First-principles data

Measurements on AlN (2H, P63mc) find a band gap of 6.2 eV (direct). At the GW (G₀W₀@r²SCAN) level, AlN (aluminum nitride) (R3m) shows a theoretical band gap of 5.93 eV.
According to HSE06 hybrid DFT, Cs2CuH5 (I4mm) has a theoretical band gap of 2.33 eV.
At the HSE06 hybrid DFT level, Y3PS6 (Cmc21) shows a theoretical band gap of 2.43 eV.
At the r²SCAN+rVV10 level, NbInOCl₄ (C2) shows a theoretical band gap of 1.26 eV.
At the r²SCAN+rVV10 level, LaNa₂Br₄ (Imma) shows a theoretical band gap of 0.00 eV.
At the HSE06 hybrid DFT level, RuTlH₂Cl₈ (P1̄) shows a theoretical band gap of 2.03 eV.
At the HSE06 hybrid DFT level, PaO₅As (C2/c) shows a theoretical band gap of 5.07 eV.
At the r2SCAN meta-GGA level, PdV₂Ti (Ama2) shows a theoretical band gap of 0.00 eV.
According to r²SCAN+U, CuFe₅P₆O₂₄ (R3) has a theoretical band gap of 1.07 eV.
At the HSE06 hybrid DFT level, Co₂Pm₅O₁₂ (C2/m) (remark: 4f levels left out) shows a theoretical band gap of 0.58 eV.
At the HSE06 hybrid DFT level, Ba2GeAsP (P21/m) shows a theoretical band gap of 0.00 eV.
According to r²SCAN+rVV10, Pb₂CaO₂Cl₂ (C2/m) has a theoretical band gap of 2.84 eV.